Calculated properties

According to DD-PBE0 on HSE06 geometries, interstitial Ru in alpha-Al2O3 [R-3c] (charge +1, spin 1/2, about Ci symmetry, nucleus: Al with 6 O at 1.84 to 1.97 Å, 3.67 Å from the atom with the most spin, mean of 2 alike) (remark: the isotropic part lacks core polarization) has an isotropic ²⁷Al hyperfine coupling a of 1.49 MHz and an axial ²⁷Al hyperfine coupling b (A∥ = a + 2b) of 0.39 MHz.

According to PBEsol on HSE06 geometries, Sr on Al's site in wurtzite AlN [P63mc] (charge 0, spin 1/2, about Cs symmetry, nucleus: Al with 4 N at 1.87 to 1.90 Å, 4.48 Å from the atom with the most spin, mean of 2 alike) (remark: the isotropic part lacks core polarization) has an isotropic ²⁷Al hyperfine coupling a of 1.18 MHz and an axial ²⁷Al hyperfine coupling b (A∥ = a + 2b) of 1.80 MHz.